Computed values

formula  space group  case  theory  remark  result
one Mo atom coadsorbed with 0.25 monolayer of I on Ru(0001)  -  -  r2SCAN+rVV10  not checked against measurements; the search for paths was incomplete; the slab's magnetism may be an artefact; the added element's arrangement is assumed  lowest-barrier direction's hop activation energy 0.562 eV
Mo2C  Pbcn  dissolved Re, rich limits set by the pure elements or spontaneous vacancies, ignoring other compounds  DFT-r2SCAN  not checked against measurements  Mo-rich equilibrium activation enthalpy of interstitial diffusion, with its most stable site as the zero of energy 6.21 eV; C-rich equilibrium activation enthalpy of interstitial diffusion, with its most stable site as the zero of energy 6.47 eV
single Ni adatom at an A step (with a square microfacet) of Rh(111)  -  -  transition-state theory on RPBE with PBEsol's prefactor  the same calculation in r2SCAN+rVV10 missed its lab check on barriers  interlayer mass-transport rate per path, hopping mechanism, downward, at 25 °C 75000 s⁻¹; interlayer mass-transport rate per path, hopping mechanism, downward, at 100 °C 2.5e+06 s⁻¹; interlayer mass-transport rate per path, hopping mechanism, downward, at 250 °C 1.3e+08 s⁻¹; interlayer mass-transport rate per path, hopping mechanism, downward, at 400 °C 1.2e+09 s⁻¹
α-cristobalite SiO2(101) with 4.9 NH2 per nm²  -  etch step (*O)2SiF2 + HF(g) → (*O)SiF3 + *OH (HF breaking the Si-O back bond; once the site has reacted with 1 HF), 1.63 nm² cell  HSE06-D3(BJ)//r2SCAN+rVV10 with a CCSD(T) cluster correction  r2SCAN+rVV10 missed its lab check on barriers; the surface is metastable, as it has a lower form  E_act (adsorbed reactants → TS) 1.54 eV; transition-state energy minus the sum of the isolated reactant energies 0.98 eV; reverse activation energy 1.01 eV
excess hydrogen atom in a-W4N  -  in one cell, at the most stable site, with nearby atoms W 1.88, W 1.94, W 1.96 Å away  DFT-r2SCAN  a learned potential made the glass  AIM charge of H -0.47 e; approximate partial atomic volume of hydrogen 1.2 Å³; maximum host-atom displacement (W atom) 0.07 Å
Ag-decorated Σ3 (112)[1-10] coherent twin boundary of bcc W  -  substituting for W, 1.36 solute atoms per nm²  r2SCAN + Landauer transport  this method missed its lab check on pure metals' clean boundaries; the functionals differ widely on the added resistance; may not be converged  Δγ_GB (specific resistance change from the clean GB) 0.164 fΩ m²; specific resistance 1.16 fΩ m²; mean electron reflection probability 49.3 %; G/A (Landauer) 0.4251 ×10¹⁵ S/m²
amorphous oxide of In and Ga in the atomic ratio 2:1  -  O atom (of those within 4 Å) whose 1s level changes most at an O vacancy (charge 0)  LAK with a full core hole on r2SCAN geometries  such values missed their lab check; a learned potential made the glass; some sites may ionize in a larger cell; some sites aren't minima in HSE06; some sites include a lasting rearrangement of the glass  site-to-site scatter of the normalized first moment of the O K-edge absorption spectrum (1σ, 29 sites) 0.30 eV; center of gravity of the O K-edge absorption between 528 and 548 eV, averaged over the 4 sites with 2 In and 1 Ga nearest neighbors (1 eV broadening, calibrated against the experimental ZnO peak) 538.47 eV; center of gravity of the O K-edge absorption between 528 and 548 eV, averaged over the 6 sites with 2 In and 2 Ga nearest neighbors (1 eV broadening, calibrated against the experimental ZnO peak) 538.59 eV; center of gravity of the O K-edge absorption between 528 and 548 eV, averaged over the 8 sites with 3 In and 1 Ga nearest neighbors (1 eV broadening, calibrated against the experimental ZnO peak) 538.33 eV; O K-edge XAS centroid (528–548 eV, 1 eV broadening, calibrated to the measured ZnO peak, averaged over the 3 O sites bonded to 4 In) 537.85 eV; center of gravity of the O K-edge absorption between 528 and 548 eV, averaged over the 5 sites with 1 In and 2 Ga nearest neighbors (1 eV broadening, calibrated against the experimental ZnO peak) 538.69 eV
near-interface V_Ge in a SiO2/Si0.5Ge0.5(001) stack (Si0.5Ge0.5 strained to the Si lattice)  -  3.3 Å into the Si0.5Ge0.5 from interface 2, at a site bonded to 2 Ge + 2 Si  DFT-HSE06  one site in one model; shallow levels aren't counted; a nearby site is lower; a lower state of another sort isn't counted  stable charge state at the VBM of Si0.5Ge0.5 0.00 e; stable charge state at the CBM of Si0.5Ge0.5 -1 e
dissociation of adsorbed MoOCl4 into adsorbed MoCl4 and O on H-covered, Si-terminated tetragonal MoSi2(112) (7.3 H nm⁻²)  -  1.24 nm² cell  harmonic transition-state theory on rev-vdW-DF2  this method missed its lab check on clean surfaces' barriers; the layer rearranges into a higher form than its reference, and a lower one may exist; the barrier may be too high, as the path starts above the reactants' lowest state; the surface itself rearranges; may be too fast, as any rise to the separated fragments isn't counted  lg(k_fwd/s⁻¹) at 200 °C -0.4; lg(k_fwd/s⁻¹) at 300 °C 1.8; lg(k_fwd/s⁻¹) at 400 °C 3.3
abstraction reaction Al(C2H5)3 + CF3 → Al(C2H4)(C2H5)2 + CHF3 in the gas phase  -  -  ωB97X-D3(BJ)  -  length of the first reactant's carbon–hydrogen bond undergoing reaction 1.10 Å; first-reactant Mayer bond order for the C–H bond that undergoes reaction 0.96; Hirshfeld atomic charge on aluminum in reactant 1 0.57 e; Hirshfeld charge of the reaction-site C atom in the first reactant -0.12 e
single Pt atom adsorbed on the H-passivated Ge(100)-2×1 surface with one H per dimer atom  -  -  r2SCAN+rVV10  a lower site may have been missed; the adatom is metastable, as it's lower once it enters or rearranges the surface; it has partly or wholly broken a bond of the surface  distance to the closest H atom at the energetically most favorable site 1.57 Å; z_ad − z_top(clean) at the lowest-energy site -1.14 Å; Bader charge at the preferred adsorption site -0.59 e; size of the adatom's Hirshfeld spin moment at its lowest-energy binding site 0.00 Bohr magnetons
pristine NiAl(110)  -  ordered monolayer of the sulfonic acid C4H10O3S (R-SO3H → RSO3* + ½ H2, R = butyl), 3.46 molecules per nm², 2 per cell  optB88-vdW on rev-vdW-DF2 geometries  not checked against measurements  grafting energy per molecule from the vapour onto the ungrafted surface (favourable when negative) -2.43 eV